Task: estimate the LAK ΔSCF on r2SCAN geometries result for a Ga atom (with a share of the trapped electrons; neighbours O at 1.88, 1.89 and 1.92 Å; nearest metal Ga at 2.60 Å; 1.68 Å from the defect) at an O vacancy holding one H (charge -1; as H on metal; the missing O was bonded to 1 In, 1 Ga and 2 Zn; nearest metals Ga at 1.2 Å, Ga at 1.7 Å, Ga at 2.8 Å, Zn at 3.0 Å and In at 3.3 Å) in non-crystalline InGaZnO<sub>4</sub> formed by cooling at 3 kelvin per picosecond (remark: not checked against measurements; a learned potential made the glass; it may ionize in a larger cell; metals trap two of the electrons, and in HSE06 such forms are almost never as stable as charge +1; without the cell's charged background, about 0.2 eV higher per unit of positive charge).
Answer: XPS chemical shift ΔE<sub>b</sub> of the Ga 2p level relative to its mean in the defect-free film -1.01 eV

Task: estimate the LAK ΔSCF on r2SCAN geometries result for a Ga atom (neighbours O at 1.85, 1.85 and 1.86 Å; H at 1.57 Å; nearest metal Ga at 3.06 Å; 1.57 Å from the defect) at an O vacancy holding one H (charge +1; as H on metal; the missing O was bonded to 4 Ga; nearest metals Ga at 1.8 Å, Ga at 2.1 Å, Ga at 2.2 Å, Ga at 2.3 Å and Ga at 3.4 Å) in amorphous Ga<sub>2</sub>O<sub>3</sub> (a-Ga<sub>2</sub>O<sub>3</sub>) (remark: not checked against measurements; a learned potential made the glass; without the cell's charged background, about 0.2 eV higher per unit of positive charge).
Answer: XPS chemical shift ΔE<sub>b</sub> of the Ga 2p level relative to its mean in the defect-free film -0.02 eV

Task: estimate the r2SCAN ΔSCF result for a Ga atom (neighbours O at 1.84, 1.85, 1.85 and 1.87 Å; nearest metal Ga at 2.96 Å) in amorphous 1:3:2 indium-gallium-zinc oxide (non-defective cell, melt-quench realization 7) (remark: not checked against measurements; a learned potential made the glass).
Answer: XPS chemical shift ΔE<sub>b</sub> of the Ga 2p level relative to its mean in the defect-free film 0.10 eV

Q: What does HSE06 ΔSCF on r2SCAN geometries give for B on Ga's site next to a vacancy of N in wurtzite GaN (P63mc) (charge +3, atom: Ga with 3 N at 1.86 to 1.87 Å, 2.3 Å from the defect) (remark: such values missed their lab check, which had only other elements)?
A: The Ga 2p XPS chemical shift relative to the defect-free host is 2.02 eV.